Simulation summary

transition-state theory on r2SCAN+rVV10 predicts that the reaction O-H* + HfCl4 → O-HfCl3* + HCl at a full inhibitor layer of benzotriazole (bound by benzotriazole + OH* → C6H4N3* + H2O; 4.2 per nm²), less one molecule per cell, on amorphous HfO2 with 6.7 OH per nm² (1.19 nm² cell, gas at 10 Pa) (remark: not checked against measurements; an unconfirmed saddle; one patch of a glass that a learned potential made; with estimated vibrations) has an activation energy of the reaction from the adsorbed state, from the local Arrhenius slope at 250 °C of 1.04 eV, a log10 of the first-order pre-exponential factor for reaction of the adsorbed species in s⁻¹ at 250 °C of 13.1, a log10 of the forward rate constant from the adsorbed state (s⁻¹) at 250 °C of 3.1 and a log10 of the reaction probability at 250 °C of -5.1.

transition-state theory on optB88-vdW//r2SCAN+rVV10 gives the reaction [C6H6N]* + Ru(EtCp)(NC4H4) → EtCp* + [C6H6N]Ru(NC4H4) (Ru(EtCp)(NC4H4) = (ethylcyclopentadienyl)(pyrrolyl)ruthenium) at a full inhibitor layer of aniline (bound by aniline → C6H6N* + ½ H2; 4.5 per nm²) on clean TiN (100) facet (1.78 nm² surface unit cell, gas-phase pressure of 10 Pa) (remark: not checked against measurements; from a constrained structure, not a true saddle; its electronic state is in doubt; with estimated vibrations) a log10 of the forward rate constant from the adsorbed state (s⁻¹) at 250 °C of -50.3.

transition-state theory on HSE06-D3(BJ)//r2SCAN+rVV10 gives the reaction O-H* + AlH3(NMe3) → O-AlH2(NMe3)* + H2 (AlH3(NMe3) = trihydrido(trimethylamine)aluminium) on amorphous SiO$_2$ surface bearing 4.1 OH groups per nm² (1.45 nm² surface unit cell, gas-phase pressure of 10 Pa) (remark: r2SCAN+rVV10 missed its lab check on sticking probabilities; one patch of a glass that a learned potential made; the slab has a lower form) a log₁₀ of the net reaction rate per surface site (s⁻¹) at 150 °C, side reactions ignored of 4.4, a log₁₀ of the net reaction rate per surface site (s⁻¹) at 250 °C, side reactions ignored of 4.4, a log₁₀ of the net reaction rate per surface site (s⁻¹) at 350 °C, side reactions ignored of 4.3 and a log₁₀ of the net reaction rate per surface site (s⁻¹) at 450 °C, side reactions ignored of 4.1.

transition-state theory on rev-vdW-DF2//r2SCAN+rVV10 predicts that the reaction AlEt3 → C6H14Al* + H* (by C-H scission; AlEt3 = triethylaluminium) at a full inhibitor layer of butanethiol (bound by BuSH → C4H9S* + ½ H2; 6.1 per nm²), less one molecule per cell, on clean W(110) (1.48 nm² surface unit cell, gas-phase pressure of 10 Pa) (remark: not checked against measurements; from a constrained structure, not a true saddle; its electronic state is in doubt; the inhibitors move aside, over an unknown barrier; the reference layer relaxed to a lower form; the top may be a constrained point on the way into the layer; with estimated vibrations) has an activation energy of the reaction from the adsorbed state, from the local Arrhenius slope at 250 °C of 1.23 eV and a log10 of the forward rate constant from the adsorbed state (s⁻¹) at 250 °C of -1.7.

RPBE//r2SCAN+rVV10 gives the reaction RuCp2 → C10H9Ru* + H* (by C-H scission; RuCp2 = bis(cyclopentadienyl)ruthenium) on Ru(0001) surface with a full monolayer of hydrogen adsorbed at fcc sites (slab cell with a surface area of 1.01 nm²) (remark: r2SCAN+rVV10 missed its lab check on barriers) an activation energy E$_a$ referenced to the adsorbed state of 2.13 eV and an E$_{TS}$ relative to the separated reactants of 2.38 eV.